Crystal & Symmetry & System & Theory & Remark & Result \\
\hline
CsCl-type VRu & - & - & AM05 & - & electronic density of states near the Fermi level (within about 0.4 eV) 1.609 states/eV per atom \\
Ca2YAg & P4mm & (110) surface, 12.9 Å film & GGA-PBEsol & doubtful & electronic density of states near the Fermi level (within about 0.2 eV) 1.137 states/eV per atom \\
YHfCu4 & P4/mmm & (110) surface, 9.4 Å film & r²SCAN+SOC & - & E_vac − E_F 3.82 eV \\
Pd3NiGa4 & R3 & - & GGA-PBEsol & - & bulk modulus B_0 158 GPa \\
Nb1 Ni2 Si2 (100) & I4/mmm & 7.2 Å film & DFT-LDA & - & E_vac − E_F 5.06 eV \\
Ni1 O2 & P6_3mc & - & HSE06+D3 & - & V/N 10.0 Å³ per atom \\
Au1 Ba1 Ga1 Zn2 & I4mm & barium-site hafnium (HfBa), 1 in 5 & r²SCAN & - & substitution energy E_sub 1.89 eV \\
Ba2 F1 O3 Y1 (100) & P4/nmm & 10.8 Å film & DFT-LDA & doubtful: it includes the strain energy of another functional's geometry & specific surface energy 0.75 J/m2 \\